DFT results

clean Mo(110) surface, reaction Mo(NtBu)2(NMe2)2 → Mo(NtBu)(NMe2)2* + NtBu* (Mo(NtBu)2(NMe2)2 = bis(tert-butylimido)bis(dimethylamido)molybdenum) at a full inhibitor layer of aniline (bound by aniline → C6H6N* + ½ H2; 2.6 per nm²), less one molecule per cell,, 10 Pa gas pressure, 1.54 nm² cell by transition-state theory on rev-vdW-DF2//r2SCAN+rVV10 (remark: not checked against measurements; with estimated vibrations) => log10 of the rate constant of the reaction from the adsorbed state in s⁻¹ (250 °C) -6.2
wurtzite-type Al0.75Sc0.25N substituted with calcium on 12.5% of the cation sites and compensating nitrogen vacancies on 4.17% of the nitrogen sites, no applied stress, one SQS realization with cell contents Al30Sc12Ca6N46 by r2SCAN+rVV10 (remark: the same calculation in HSE06 missed its lab check) => computed band gap (counting any defect levels) 1.54 eV